Calculated properties

With PET-MAD-S 1.6 (machine-learned potential), we obtain for HfZrCS [P63mc, No. 186] (remark: without LO-TO splitting) a top optical phonon of 575 cm⁻¹.
Calculations on D03 Cu3Al (+2% axial strain in the [001] direction) with PET-OMAD-S (machine-learned potential) yield a lowest optical phonon at the zone centre (negative if imaginary) of 150.9 cm⁻¹.
When unstrained BiSBr (SbSI type, Pnma) is measured, the band gap is 1.88 eV. With evGW@r2SCAN, we obtain for BiSBr [P21/m] (+1.6% biaxial strain in the (100) plane) a computed band gap of 2.66 eV.
Calculations on WMo8 [I4/mmm, No. 139] with EAM (force field) yield a bulk modulus of 274 GPa.
Calculations on Sn2Bi2Te2S3 [Cm] with SevenNet-l3i5 (machine-learned potential) yield an energy of formation of -0.27 eV per atom.
With DFT-HSE06, we obtain for AgCu8 [I4/mmm, No. 139] ((001) plane strained biaxially by +2.4%, remaining dimensions unchanged) (remark: doubtful: the k-mesh, or the interpolation on it, may be too coarse) a density of states within about 0.2 eV of the Fermi level of 0.243 states/eV per atom.
Calculations on GeSn2Se6 [C2/m, No. 12] with rVV10 yield an energy of formation of -0.22 eV per atom.
Calculations on Ru2Pt [P-62m, No. 189] with DFT (LDA) yield an energy of formation of 0.06 eV per atom.
Calculations on Ru2PdAl2 [Fmm2] with DFT-HSE06 yield a volume of 13.6 Å³ per atom.
Experimentally, SiO2 (amorphous, fused quartz) at ambient pressure has a static permittivity of 3.9 (at 1 MHz). With AM05, we obtain for pyrite-type SiO2 [Pa-3] (at 6 GPa) a static permittivity of 13.9.
With SCAN, we obtain for SnSbTe3 [P21/m] (remark: doubtful: it includes the strain energy of another functional's geometry) an energy of formation of -0.12 eV per atom.
With DFT-PBEsol, we obtain for Be2CdS2Se [Cmc21, No. 36] a volume of 17.8 Å³ per atom.
As measured, unstrained Cu2O (Pn-3m) has a highest zone-centre phonon of 637 cm⁻¹ (Γ4- (Γ15-) mode). Calculations on cuprite (Cu2O) (ε_biax = +1.5% in the (111) plane) with DFT-r2SCAN (remark: without LO-TO splitting) yield a top optical phonon of 652 cm⁻¹.
With DFT-HSE06, we obtain for Ru2C [Pnnm, No. 58] (in the unit cell of Co2C) a lowest optical phonon at the zone centre (negative if imaginary) of 143.3 cm⁻¹.
Calculations on CaBiSe3 [C2/m, No. 12] with vdW-DF3-opt2 yield a computed band gap of 1.28 eV.
With PET-OMat-S (machine-learned potential), we obtain for Cu2GeS3 [Cmc21, No. 36] a bulk modulus of 73 GPa.